Computed values

Crystal  Symmetry  System  Method  Atomic volume [Å³/atom]
Ge0.933Cr0.067Te  R3m  random alloy  r2SCAN+rVV10  26.6